formula & space group & case & method & mean atomic volume [A^3/atom] \\
\hline
CmS2 & P21/m & +1.6% uniaxial strain along [001] & DFT-r2SCAN & 21 \\